Computed values

Task: estimate the MACE-MPA-0 (machine-learned potential) result for Sc3InN4 (Pmmm).
Answer: energy relative to the Fmmm order 8.591 meV/atom

Q: What does PET-MAD-S 1.6 (machine-learned potential) give for ordered InTe₀.₅S₀.₅ (Cm)?
A: The energy relative to the Fmmm order is 0.308 meV/atom.